reduced-density amorphous InGaZnO4 (ρ = 4.75 g cm⁻³), Ga atom (neighbours O at 1.83, 1.88 and 1.93 Å; H at 1.53 Å; nearest metal In at 2.99 Å; 1.53 Å from the defect) at an O vacancy holding two H (charge 0; as two H on metals; the missing O was bonded to 1 In, 1 Ga and 1 Zn; nearest metals Ga at 2.0 Å, Zn at 2.2 Å, In at 2.2 Å, Ga at 3.0 Å and Zn at 3.7 Å) by r2SCAN meta-GGA (remark: not checked against measurements; a learned potential made the glass; with the core hole its sign may differ) -> initial-state Ga 1s binding-energy shift (relative to its element's mean in the defect-free film) -0.08 eV, initial-state Ga 1s binding-energy shift (relative to the same atom without the defect) -0.18 eV
a-InGaO (In:Ga = 1:1), Ga atom (neighbours O at 1.81, 1.87, 1.99 and 2.08 Å; H at 1.59 Å; nearest metal Ga at 3.04 Å; 1.58 Å from the defect) at an O vacancy holding one H (charge -1; as H on metal; the missing O was bonded to 3 In and 1 Ga; nearest metals Ga at 1.7 Å, In at 1.8 Å, In at 2.5 Å, Ga at 3.6 Å and Ga at 3.7 Å) by r2SCAN meta-GGA (remark: not checked against measurements; a learned potential made the glass; metals trap two of the electrons, and in HSE06 such forms are almost never as stable as charge +1; without the cell's charged background, about 0.2 eV higher per unit of positive charge; with the core hole its sign may differ) -> initial-state Ga 1s binding-energy shift (relative to its element's mean in the defect-free film) 0.05 eV, initial-state Ga 1s binding-energy shift (relative to the same atom without the defect) 0.25 eV
a-InGaZnO (In:Ga:Zn = 1:3:2), Ga atom (bonded to 4 O; 3.82 Å from the defect) at an O vacancy (charge +2; the missing O was bonded to 1 In, 1 Ga and 1 Zn; nearest metals In at 2.2 Å, Ga at 2.5 Å, Zn at 2.7 Å, Zn at 3.0 Å and Ga at 3.8 Å) by r2SCAN meta-GGA (remark: not checked against measurements; a learned potential made the glass; includes a lasting rearrangement of the glass; without the cell's charged background, about 0.2 eV higher per unit of positive charge; with the core hole its sign may differ) -> initial-state Ga 1s binding-energy shift (relative to its element's mean in the defect-free film) -0.14 eV, initial-state Ga 1s binding-energy shift (relative to the same atom without the defect) 0.20 eV
amorphous Ga2O3, Ga atom (bonded to 6 O; to 5 O without the defect; 2.40 Å from the defect) at interstitial H (charge -1; as a hydroxyl; nearest metals Ga at 2.4 Å, Ga at 2.4 Å, Ga at 2.8 Å, Ga at 3.2 Å and Ga at 3.4 Å) by r2SCAN meta-GGA (remark: not checked against measurements; a learned potential made the glass; metals trap two of the electrons, and in HSE06 such forms are almost never as stable as charge +1; includes a lasting rearrangement of the glass; without the cell's charged background, about 0.2 eV higher per unit of positive charge; with the core hole its sign may differ) -> initial-state Ga 1s binding-energy shift (relative to its element's mean in the defect-free film) -0.45 eV, initial-state Ga 1s binding-energy shift (relative to the same atom without the defect) -0.36 eV
a-GaZnO (Ga:Zn = 2:1), Ga atom (bonded to 4 O; 3.98 Å from the defect) at an O vacancy (charge 0; the missing O was bonded to 3 Ga; nearest metals Ga at 1.6 Å, Ga at 1.7 Å, Ga at 2.4 Å, Ga at 2.8 Å and Zn at 3.1 Å) by r2SCAN meta-GGA (remark: not checked against measurements; a learned potential made the glass; includes a lasting rearrangement of the glass; with the core hole its sign may differ) -> initial-state Ga 1s binding-energy shift (relative to its element's mean in the defect-free film) -0.63 eV, initial-state Ga 1s binding-energy shift (relative to the same atom without the defect) -0.11 eV
a-GaZnO (Ga:Zn = 5:1), Ga atom (bonded to 5 O; 3.78 Å from the defect) at an O vacancy (charge 0; the missing O was bonded to 3 Ga; nearest metals Ga at 1.6 Å, Ga at 1.6 Å, Ga at 2.3 Å, Ga at 3.3 Å and Ga at 3.7 Å) by r2SCAN meta-GGA (remark: not checked against measurements; a learned potential made the glass; with the core hole its sign may differ) -> initial-state Ga 1s binding-energy shift (relative to its element's mean in the defect-free film) 0.25 eV, initial-state Ga 1s binding-energy shift (relative to the same atom without the defect) -0.09 eV
a-InGaZnO (In:Ga:Zn = 1:2:1), Ga atom (bonded to 4 O; 2.65 Å from the defect) at interstitial H (charge -1; as H on metal; nearest metals Ga at 1.5 Å, Ga at 2.7 Å, In at 2.8 Å, Ga at 3.0 Å and Ga at 3.0 Å) by r2SCAN meta-GGA (remark: not checked against measurements; a learned potential made the glass; usually not the lowest form at this charge; includes a lasting rearrangement of the glass; without the cell's charged background, about 0.2 eV higher per unit of positive charge; with the core hole its sign may differ) -> initial-state Ga 1s binding-energy shift (relative to its element's mean in the defect-free film) -0.19 eV, initial-state Ga 1s binding-energy shift (relative to the same atom without the defect) 0.10 eV